Calculated properties

| Compound | Space group | System | Functional | Remark | Result | experiment |
|---|---|---|---|---|---|---|
| orthorhombic Pd-Cu-Zn compound PdCu5Zn6(010) surface | Cmmm, no. 65 | 17.2 Å film | DFT (r2SCAN) | - | average nearest-neighbor distance 2.544 angstrom; geometric slab thickness excluding atomic radii 15.46 angstrom; closest atom–atom distance 2.488 angstrom | - |
| FeIr2 | C2/c | - | r2SCAN+rVV10 | - | density of states N(E) averaged over approximately EF ± 0.4 eV 0.951 states/eV per atom; maximum spin magnetic moment on a single atom 3.179 μ_B | - |
| monoclinic SnPbGe10S2Se10 | Cm, no. 8 | - | PET-OMAD-S (machine-learned potential) | - | bulk modulus 46 GPa | - |
| orthorhombic Y-Rh-Pd compound Y5Rh2Pd | Fmmm, no. 69 | neutral interstitial Rh, 32-atom cell, from the pure elements | r2SCAN+rVV10 | - | formation energy -0.5 eV | - |
| Mo3P | I-42m | Se substituting for P, 12.5% Se | vdW-DF | - | density of states N(E) averaged over approximately EF ± 0.4 eV 0.733 states/eV per atom | - |
| monoclinic AgCrP2S6 (silver chromium thiophosphate) | P2/c, no. 13 | 2D slab, 2 layers | DFT (r2SCAN) | not the ground state | magnetic moment per atom 0.3 Bohr magnetons per atom | - |
| trigonal V2W5C2N5 | P3m1, no. 156 | - | WC | - | density of states N(E) averaged over approximately EF ± 0.4 eV 0.332 states/eV per atom | - |
| monoclinic AsS (arsenic monosulfide) | C2/m, no. 12 | Br dopant on a S site, 1 in 24 | HSE06+D3(BJ) | - | energy of substitution 1.4 eV | - |
| CaAl2Si2-type BaMg2As2 | P-3m1 | - | DFT-PBEsol | - | volume per atom 26 A^3/atom | - |
| Ti4WCo3 | P4/mmm | (110) surface, 10.7 Å film | BEEF-vdW | - | theoretical Eg 0.0 eV | - |
| Hf2NbSb | P4/mmm | Ta substituting for Nb, 25% Ta | DFT (r2SCAN) | - | lattice parameter along the a axis 3.631 angstrom; cell length c 6.245 angstrom; average bond length at the dopant site (10 nearest neighbors) 3.017 angstrom; relative change in volume per atom -0.163 % | - |
| monoclinic Ni-Fe compound Ni3Fe | Cm, no. 8 | - | hybrid DFT (HSE06) | - | maximum spin magnetic moment on a single atom 3.371 μ_B | Ni3Fe (phase not stated): ordered moment 2.97 μB (for Fe, ordered alloy, order about 0.9 assumed, neutron diffraction) |
| triclinic Cd2P2O7 (cadmium pyrophosphate) | P-1, no. 2 | neutral vacancy on the P sublattice (site 1 of 2), 44-atom cell | DFT (LDA) | - | net magnetic moment of the simulation cell (spin only) 1 μ_B; maximum spin magnetic moment on a single atom 0.382 μ_B | - |
| K5LiSb2 | R-3m | - | r2SCAN+D3(BJ)-ATM+SOC | - | electron effective mass 0.18 m₀ | - |
| monoclinic LuH2O2Cl(010) surface | P21/m, no. 11 | 3.5 Å film | r2SCAN+D3(BJ)+SOC | - | theoretical minimum direct band gap 5.367 eV | - |
| orthorhombic Nb-V-Ir compound Nb2VIr5 | Amm2, no. 38 | - | DFT (r2SCAN) | - | ν_VRH 0.274; longitudinal wave speed cL in a polycrystal 5.522 km/s; S-wave velocity of the polycrystalline material 3.079 km/s; θD from elastic constants 414.9 K | - |